wurtzite ZnO (P63mc), Se on O's site, in its lowest form at each charge by HSE06 (remark: not checked against measurements) => lowest principal elastic dipole moment at charge +1 and E$_{F}$ = E$_{v}$ (positive sign: defect expands the lattice) 12.4 eV, intermediate principal double-force moment of the defect (elastic dipole, positive = expansive), charge +1, Fermi level at the top of the valence band 17.5 eV, highest principal component of the elastic dipole tensor, P$_{max}$ (charge state +1, Fermi level at the valence band maximum, positive for expansion of the host) 17.5 eV
hydroxylated (111)-oriented slab of bixbyite In$_{2}$O$_{3}$ with 3.4 bridged OH groups per nm², C atom (in C8H25HfN4; bonded to 3 H and N; one of 8 alike) of reacted Hf(NMe2)4 (turned into C8H25HfN4 (with H from the slab, on In and O)), 0.56 nm⁻² coverage by HSE06 ΔSCF on r²SCAN+rVV10 geometries (remark: its lab check passed, but had no case like this; other products may be lower) => C 1s BE (vs. E$_{vac}$ of the adsorbate-free surface, one-point calibration to experiment) 289.81 eV
($\bar{1}$11)-oriented monoclinic HfO$_{2}$ after surface hydroxylation (2.3 × 10¹⁴ terminal and 2.3 × 10¹⁴ bridging OH groups/cm²), S atom (bonded to C, and to Hf of the surface) of intact adsorbed COS, 0.76 nm⁻² coverage by PBEsol ΔSCF on r²SCAN+rVV10 geometries (remark: its lab check passed, but had no case like this; at best metastable, as a reacted form is lower) => S 2p3/2 BE (vs. E$_{vac}$ of the adsorbate-free surface, one-point calibration to experiment) 167.27 eV
gas-phase protolysis Pt(CH3)3Cp + CH3CH2OH → Pt(CH3CH2O)(CH3)2Cp + CH4 by transition-state theory with Eckart tunneling on ωB97M-V//ωB97X-D3(BJ) (remark: this method missed its lab check on rates) => common logarithm of the high-pressure limiting rate coefficient in cm³ molecule⁻¹ s⁻¹ at 100 °C -40.4, common logarithm of the high-pressure limiting rate coefficient in cm³ molecule⁻¹ s⁻¹ at 200 °C -35.2, common logarithm of the high-pressure limiting rate coefficient in cm³ molecule⁻¹ s⁻¹ at 300 °C -31.7, common logarithm of the high-pressure limiting rate coefficient in cm³ molecule⁻¹ s⁻¹ at 400 °C -29.2
perovskite BaTiO3 with 1 W for Ti and 1 Ba vacancy in 8 formula units, lowest arrangement found, stress-free, space group R3m, pseudocubic axes a ≤ b ≤ c by PBEsol (remark: the same calculation in PBEsol on the r2SCAN+rVV10 structure missed its lab check) => optical relative permittivity parallel to a 6.03, ε$_{∞}$ (E ∥ b) 6.03, ε$_{∞}$ along c 6.03
the reaction RhF6* → RhF5* + F* on Rh(111) precovered with 11.9 Al per nm², 1.01 nm² cell by harmonic transition-state theory on rev-vdW-DF2 (remark: this method missed its lab check on clean surfaces' barriers; the search may have missed a lower arrangement of the layer; may be too fast, as any rise to the separated fragments isn't counted; further bonds break past the saddle) => log10 of the reactive sticking coefficient at 300 °C 0.0
a-Al$_{2}$O$_{3}$ (7.2 OH/nm²), O atom (bonded to C and Ti; one of 2 alike) of intact adsorbed Ti(OiPr)4, 0.45 nm⁻² coverage by r²SCAN+rVV10 (remark: one small patch, and a learned potential made the glass; the surface is metastable, as it has a lower form; a bond of the surface opens) => O–C bond length 1.42 angstrom, O–Ti bond length 1.79 angstrom, vertical position with respect to the top non-H surface atom prior to adsorption 2.1 angstrom
aqueous Si(OH)$_{3}$-OSi(OSiH$_{3}$)$_{3}$ + OH⁻ reaction (Si–O cleavage, SiO$_{2}$ cluster model), extra explicit waters: 3, etchant: 1 M, mechanism: associative by ωB97M-V/SMD//B3LYP-D4 (remark: this method missed its lab check) => reactant complex (RC) electronic energy relative to infinitely separated reactants -100.8 kJ mol⁻¹, electronic energy of the first transition structure (Si–O formation accompanied by H transfer) measured from the reactants at infinite separation -46.3 kJ mol⁻¹, electronic energy of the adduct intermediate relative to the separated reactants -96.7 kJ mol⁻¹, electronic energy of TS2 (Si-O bond cleavage) relative to the separated reactants -68.7 kJ mol⁻¹, relative electronic energy of the product complex (separated reactants set to zero) -94.3 kJ mol⁻¹
the aqueous cleavage of the Si-Si bond of SiH-Si at a corner of a ten-atom cage cut from silicon and capped with H, as on a (111) face (a cluster model of silicon) by OH⁻, 3 further explicit waters, etchant at 1 mol/L, associative path by ωB97M-V/C-PCM//B3LYP-D4 (remark: this method missed its lab check) => effective activation Gibbs energy at 25 °C (maximum rise above the lowest preceding minimum, reactants included) 54.5 kJ mol⁻¹, log10 of the Eyring rate constant per bond (s⁻¹) at 25 °C and 1 M etchant 3.3
hexagonal BN, beryllium dopant on a boron site adjacent to a silicon dopant on a boron site (Be$_{\mathrm{B}}$–Si$_{\mathrm{B}}$), at the measured lattice, charge -1, spin 1/2, about C1 symmetry, nucleus: N with 1 B at 1.40 Å, 1 Be at 1.57 Å and 1 Si at 1.66 Å, 1.66 Å from the atom with the most spin by HSE06 (remark: this charge is never the stable one) => atomic p spin population ρ$_{p}$ (PAW sphere) 0.064 electrons
Mo$_{3}$Si (No. 223), interstitial germanium diffusion by PBEsol on r²SCAN geometries (remark: not checked against measurements; a lower path may be missing) => migration energy for three-dimensional diffusion 1.18 eV, formation energy of the highest transition state for Ge migration, referenced to bulk Ge 7.46 eV
α-cristobalite SiO$_{2}$(101) with single silanols (one OH per surface Si) at 4.9 per nm², reaction O-Cu(acac)* + HCOOH → O-Cu(O2CH)* + Hacac (co-reactant's ligand exchange; following O-H* + Cu(acac)2 → O-Cu(acac)* + Hacac; the grafted Cu is bonded to one O of the surface), surface cell area 1.63 nm² by transition-state theory on RPBE//r²SCAN+rVV10 (remark: r2SCAN+rVV10 missed its lab check on barriers; a higher saddle may lie on the way) => common logarithm of the rate constant in s⁻¹ for the adsorbed reactant to cross the barrier at 100 °C -2.6, common logarithm of the rate constant in s⁻¹ for the adsorbed reactant to cross the barrier at 200 °C 0.7, common logarithm of the rate constant in s⁻¹ for the adsorbed reactant to cross the barrier at 300 °C 2.9, common logarithm of the rate constant in s⁻¹ for the adsorbed reactant to cross the barrier at 400 °C 4.5